Calculated properties

According to hybrid DFT (HSE06), a substitutional lithium impurity at the tin site in Cu2SnTe3 (Cm) (1/5 substitution) has a density of electronic states g(E) within roughly 0.4 eV on either side of the Fermi level of 0.287 states/eV per atom.
According to DFT (r2SCAN), the neutral hydrogen interstitial in V3NiO8 (C2) (24-site supercell) has a density of electronic states g(E) within roughly 0.4 eV on either side of the Fermi level of 0.295 states/eV per atom, a spin polarization ratio near the Fermi energy of 0.03 %, a M_tot per cell of 4.912 μB and a highest spin moment of any atom of 1.447 μB.
At the r²SCAN+D3(BJ) level, MoNbSe4 (Pmma) shows a density of electronic states g(E) within roughly 0.4 eV on either side of the Fermi level of 0.529 states/eV per atom, a Voigt–Reuss–Hill shear modulus of 28.69 GPa, a VRH-averaged elastic modulus E of 71.65 GPa and a Poisson's ratio (Hill) of 0.248.
According to HISS, a substitutional antimony impurity at the ruthenium site in WC-type RuB (1/18 substitution) has a density of electronic states g(E) within roughly 0.4 eV on either side of the Fermi level of 0.189 states/eV per atom.
At the DFT (LDA) level, the neutral carbon interstitial in LaSc2NO2 (P-3m1) (54-site supercell) shows a density of electronic states g(E) within roughly 0.4 eV on either side of the Fermi level of 0.217 states/eV per atom.
According to WC, Zr4C3 (Cmmm) has a density of electronic states g(E) within roughly 0.4 eV on either side of the Fermi level of 0.435 states/eV per atom.
According to DFT (r2SCAN), In3AlGa2N5As (Cm) has a density of electronic states g(E) within roughly 0.4 eV on either side of the Fermi level of 0.072 states/eV per atom and an In3Ga3N5As–In3Al3N5As mixing energy (Cm endmembers as reference) of -5.317 meV/atom.
At the BEEF-vdW level, a substitutional iron impurity at the tungsten site in hexagonal WC (1/18 substitution) (remark: doubtful: the average over energy may be far from the value at the Fermi level itself, and can even change the other way) shows a density of electronic states g(E) within roughly 0.4 eV on either side of the Fermi level of 0.178 states/eV per atom.
According to hybrid DFT (HSE06), ordered Ga0.5Al0.5Sb (C222) has a density of electronic states g(E) within roughly 0.4 eV on either side of the Fermi level of 0.319 states/eV per atom.
According to AM05, neutral antisite aluminum on the hafnium sublattice in HfNi4Al3 (P4/mmm) (32-site supercell) has a density of electronic states g(E) within roughly 0.4 eV on either side of the Fermi level of 0.504 states/eV per atom.
According to DFT (PBEsol), a neutral aluminum-site vacancy (site 1 of 8) in TiW2MoAl12 (Pmm2) (32-site supercell) has a density of electronic states g(E) within roughly 0.4 eV on either side of the Fermi level of 0.261 states/eV per atom.
According to r²SCAN+rVV10, Hf6RhSn2 (P-62m) has a density of electronic states g(E) within roughly 0.4 eV on either side of the Fermi level of 0.725 states/eV per atom.
At the DFT (PBEsol) level, Mg substituting for Zn in BaZn3P3 (Pm-3n) (1 in 12) shows a density of electronic states g(E) within roughly 0.4 eV on either side of the Fermi level of 0.192 states/eV per atom.
According to hybrid DFT (HSE06), a substitutional potassium impurity at the barium site in BaMgSnAs2 (Cc) (1/6 substitution) has a density of electronic states g(E) within roughly 0.4 eV on either side of the Fermi level of 0.109 states/eV per atom.
At the AM05 level, neutral antisite titanium on the tantalum sublattice in TiTaCo3Cu (R3m) (24-site supercell) shows a density of electronic states g(E) within roughly 0.4 eV on either side of the Fermi level of 1.361 states/eV per atom.
According to DFT (PBEsol), W substituting for Hf (15-fold site) in Hf3AlN (Cmcm) (1 in 18) has a density of electronic states g(E) within roughly 0.4 eV on either side of the Fermi level of 0.472 states/eV per atom.
According to r²SCAN+D3(BJ), HfTi2Te5Se (Cc) has a density of electronic states g(E) within roughly 0.4 eV on either side of the Fermi level of 0.420 states/eV per atom and a HfTi2Se6–HfTi2Te6 mixing energy (P-31c endmembers as reference) of 4.616 meV/atom.
At the BEEF-vdW level, La6SbTe3S2 (C2/m) shows a density of electronic states g(E) within roughly 0.4 eV on either side of the Fermi level of 0.673 states/eV per atom.
At the BEEF-vdW level, a substitutional iron impurity at the aluminum site (next to 9 Al and 3 Mo) in MoAl5 (R-3c) (doped with 3.33% iron) shows a density of electronic states g(E) within roughly 0.4 eV on either side of the Fermi level of 0.266 states/eV per atom, a spin polarization ratio near the Fermi energy of -14.79 %, a M_tot per cell of 2.635 μB and a highest spin moment of any atom of 2.143 μB.
According to BEEF-vdW, neutral antisite carbon on the nitrogen sublattice in Zr2Nb2CN (P4mm) (24-site supercell) has a density of electronic states g(E) within roughly 0.4 eV on either side of the Fermi level of 0.716 states/eV per atom.
At the hybrid DFT (HSE06) level, a neutral silicon-site vacancy (next to 2 Ir and 7 Ti) in Ti3Ir2Si3 (Cmcm) (48-site supercell) shows a density of electronic states g(E) within roughly 0.4 eV on either side of the Fermi level of 0.429 states/eV per atom.
According to DFT (r2SCAN), BaPd2Al9 (P6/mmm) has a density of electronic states g(E) within roughly 0.4 eV on either side of the Fermi level of 0.331 states/eV per atom.
At the r²SCAN+SOC level, Hf substituting for U in USi3 (Pm-3m) (12.5% Hf) shows a density of electronic states g(E) within roughly 0.4 eV on either side of the Fermi level of 0.710 states/eV per atom.
At the HSE06+D3(BJ) level, TaMo3Se8 (Pmm2) shows a density of electronic states g(E) within roughly 0.4 eV on either side of the Fermi level of 0.220 states/eV per atom.
At the r²SCAN+SOC level, the neutral helium interstitial in MgRh4Al3 (P4/mmm) (32-site supercell) shows a density of electronic states g(E) within roughly 0.4 eV on either side of the Fermi level of 0.188 states/eV per atom.
According to DFT (r2SCAN), a substitutional scandium impurity at the iridium site in IrGe4 (P3121) (doped with 16.7% scandium) has a density of electronic states g(E) within roughly 0.4 eV on either side of the Fermi level of 0.292 states/eV per atom.
According to hybrid DFT (HSE06), a substitutional lead impurity at the copper site (6-fold site) in BaCu4P2 (R-3m) (1/16 substitution) has a density of electronic states g(E) within roughly 0.4 eV on either side of the Fermi level of 0.137 states/eV per atom.
At the DFT (PBEsol) level, ZrRh3Ge2 (P63/mmc) shows a density of electronic states g(E) within roughly 0.4 eV on either side of the Fermi level of 0.356 states/eV per atom.
At the r²SCAN+SOC level, a substitutional silicon impurity at the gallium site in ScAuGa (P-6m2) (1/12 substitution) (remark: doubtful) shows a density of electronic states g(E) within roughly 0.4 eV on either side of the Fermi level of 0.446 states/eV per atom.
According to DFT (r2SCAN), a neutral carbon-site vacancy in 312 MAX phase Hf3C2Sn (36-site supercell) has a density of electronic states g(E) within roughly 0.4 eV on either side of the Fermi level of 0.317 states/eV per atom.
According to MS-PBEl, a neutral aluminum self-interstitial in Ag3Al5 (P2/m) (32-site supercell) has a density of electronic states g(E) within roughly 0.4 eV on either side of the Fermi level of 0.286 states/eV per atom.
At the r²SCAN+D3(BJ) level, a substitutional sulfur impurity at the selenium site (6-fold site) in Sb10Se3 (R-3m) (1/12 substitution) shows a density of electronic states g(E) within roughly 0.4 eV on either side of the Fermi level of 0.143 states/eV per atom.